DFT results

We ran r2SCAN on Ru_Si in NiSi in Pnma, #62 (remark: not checked against measurements) and found that its ΔEf relative to the most stable Ru site (Ni-rich limit set by E_f = 0 for a native defect) is 1.38 eV, its ΔEf relative to the most stable Ru site (Si-rich limit set by E_f = 0 for a native defect) is 5.59 eV and its ΔEf relative to the most stable Ru site (midpoint chemical potentials) is 3.48 eV.
We ran RPBE on Ru_Nb in Al3Nb in I4/mmm, #139 (Strukturbericht D0_22) (remark: not checked against measurements) and found that its ΔEf relative to the most stable Ru site (Al-rich limit set by E_f = 0 for a native defect) is 0.00 eV, its ΔEf relative to the most stable Ru site (Nb-rich limit set by E_f = 0 for a native defect) is 0.77 eV and its ΔEf relative to the most stable Ru site (midpoint chemical potentials) is 0.00 eV.
We ran RPBE on Ru on Co's site in CoSi in P213 (remark: not checked against measurements) and found that its ΔEf relative to the most stable Ru site (Co-rich limit set by E_f = 0 for a native defect) is 0.00 eV, its ΔEf relative to the most stable Ru site (Si-rich limit set by E_f = 0 for a native defect) is 0.00 eV and its ΔEf relative to the most stable Ru site (midpoint chemical potentials) is 0.00 eV.
We ran PBEsol on Ru_Al in CuAl2 in I4/mcm, #140 (remark: not checked against measurements) and found that its ΔEf relative to the most stable Ru site (Cu-rich limit set by E_f = 0 for a native defect) is 0.46 eV, its ΔEf relative to the most stable Ru site (Al-rich limit set by E_f = 0 for a native defect) is 1.79 eV and its ΔEf relative to the most stable Ru site (midpoint chemical potentials) is 1.12 eV.
We ran RPBE on Ru_Al in Mo3Al in Pm-3n, #223 (remark: not checked against measurements) and found that its ΔEf relative to the most stable Ru site (Mo-rich limit set by E_f = 0 for a native defect) is 0.00 eV, its ΔEf relative to the most stable Ru site (Al-rich limit set by E_f = 0 for a native defect) is 2.22 eV and its ΔEf relative to the most stable Ru site (midpoint chemical potentials) is 0.96 eV.
We ran PBEsol on Ru_Al in CuAl in C2/m, #12 (Al 2d site, unit cell with β = 125°) (remark: not checked against measurements) and found that its ΔEf relative to the most stable Ru site (Cu-rich limit set by E_f = 0 for a native defect) is 1.25 eV, its ΔEf relative to the most stable Ru site (Al-rich limit set by E_f = 0 for a native defect) is 2.18 eV and its ΔEf relative to the most stable Ru site (midpoint chemical potentials) is 1.71 eV.
When Ru on Si's site in TiSi2 in Fddd (with a the shortest axis and c the longest) is calculated with PBEsol (remark: not checked against measurements), the ΔEf relative to the most stable Ru site (Ti-rich limit set by E_f = 0 for a native defect) is 0.08 eV, the ΔEf relative to the most stable Ru site (Si-rich limit set by E_f = 0 for a native defect) is 5.37 eV and the ΔEf relative to the most stable Ru site (midpoint chemical potentials) is 2.72 eV.
When Ru_Al in RhAl in Pm-3m, #221 is calculated with RPBE (remark: not checked against measurements; it's magnetic in only some functionals), the ΔEf relative to the most stable Ru site (Rh-rich limit set by E_f = 0 for a native defect) is 1.57 eV, the ΔEf relative to the most stable Ru site (Al-rich limit set by E_f = 0 for a native defect) is 4.60 eV and the ΔEf relative to the most stable Ru site (midpoint chemical potentials) is 3.08 eV.